At the HSE06 on r²SCAN geometries level, an In atom (bonded to 6 O; 3.98 Å from the defect) at interstitial H (charge +1; as a hydroxyl; nearest metals Zn at 2.3 Å, In at 2.7 Å, In at 2.7 Å, In at 2.8 Å and Zn at 3.0 Å) in amorphous InGaZnO4 (cooled at 3 K/ps) (remark: such values missed their lab check, which had only other elements; a learned potential made the glass) shows a ¹¹⁵In quadrupolar coupling constant C_Q of 193 MHz.

At the HSE06 hybrid DFT level, the H_i–P_Si center in alpha-quartz silica (charge -1, spin 1/2, about C1 symmetry, nucleus: O with 1 Si at 1.59 Å and 1 P at 1.72 Å, 1.72 Å from the atom with the most spin) (remark: this charge is never the stable one) shows a net p-electron spin within the atom's projector augmented-wave sphere of 0.041 electrons.